Calculated properties

dissociation of adsorbed Pt(cyclo[CH₂CH₂CHCHCH₂CHCHCH])(CH₃)₂ into Pt(CH₃)₂* and cyclo[CH₂CH₂CHCHCH₂CHCHCH]* on Pt(111) was studied in rev-vdW-DF2, where its Pt-C distance in the transition state (breaking bond) equals 2.56 Å, its magnitude of the transition state's imaginary frequency (rigid slab) equals 78 cm-1, its net Bader charge on the adsorbate in the transition state equals 0.41 e and its zero-point correction to the forward barrier equals -0.05 eV.